Computed values

| formula | symmetry | case | method | result |
|---|---|---|---|---|
| sodium hexachloroniobate(V) | - | atomically thin sheet, isotropic in-plane strain of +3% | PBE | E_vac − E_CBM 5.35 eV |
| BiSbS3 | C2 | (100) plane strained biaxially by +1.2% | r2SCAN | electron effective mass m* 0.54 m0 |
| cubic double perovskite Ba2BiTaO6 | - | +1.5% uniaxial strain parallel to [001] | PBEsol | m_h* (harmonic average over directions) 0.361 m0 |
| 1T-vanadium(IV) telluride | - | +1% uniaxial strain parallel to [0001] | PBE+D3(BJ) | DOS near E_F (about ±0.2 eV) 0.664 states/eV per atom; avg. Fermi velocity v_F 3.274 10⁵ m/s; electron spin polarization in an energy window around E_F 2.70 %; largest on-site spin moment 0.733 μ_B; E_strained − E_unstrained 0.256 meV atom⁻¹; uniaxial stress (tension positive) 0.406 GPa |
| AlB3As4 | P-6m2 | - | PBE+D3(BJ) | crystal density 3.748 g/cm³; average nearest-neighbor distance 2.076 Å; unit-cell parameter a 3.595 Å; lattice parameter c 14.21 Å; avg. NN distance at the As site (3 neighbors) 2.076 Å |
| matlockite-type BaFCl | P4/nmm | - | LDA | theoretical bandgap energy 5.10 eV |
| PdNi3Ge2Si2 | Pm | - | MACE-MPA-0 (machine-learned potential) | Voigt–Reuss–Hill shear modulus 59.85 GPa; polycrystalline Young's modulus (Hill) 157.0 GPa |
| MgPbO2 (magnesium lead oxide) | P4/nmm | -1.6% uniaxial strain parallel to [001] | PBEsol | unit-cell parameter a 3.981 Å; lattice parameter c 8.958 Å; crystal density 6.163 g/cm³; average nearest-neighbor distance 2.155 Å; shortest Mg nearest-neighbour distance 1.991 Å; longest Mg bond length in the first coordination shell 1.991 Å |
| RbLiTa2O6 (rubidium lithium tantalum oxide) | Fm-3m | - | PBEsol | crystal density 7.235 g/cm³; average nearest-neighbor distance 2.156 Å; unit-cell parameter a 7.965 Å; avg. NN distance at the Rb site (12 neighbors) 2.816 Å |
| cubic double perovskite Cs2NaBiF6 | - | - | WC | electron effective mass m* 2.88 m0 |
| Os3Si (osmium silicide) | Fm-3m | fixed Mo3Si cell | PBEsol | DOS near E_F (about ±0.2 eV) 1.460 states/eV per atom; avg. Fermi velocity v_F 2.677 10⁵ m/s |
| HfZrCN | R3m | - | PBEsol | mean atomic volume 12.0 Å³ per atom |
| PbGeO2 | Cm | - | r2SCAN | theoretical bandgap energy 1.74 eV |
| Mn5Si3-type Y5Si3 | - | -1.5% uniaxial strain parallel to [0001] | TPSS | DOS near E_F (about ±0.4 eV) 0.649 states/eV per atom |
| HfVO4 (hafnium vanadium oxide) | Cmmm | under 8 GPa pressure | PBEsol | longest Hf bond length in the first coordination shell 2.052 Å; volumetric strain -3.161 % |
| intermetallic Zr7Co6 | R-3m | - | MACE-MPA-0 (machine-learned potential) | E_form -0.22 eV/atom |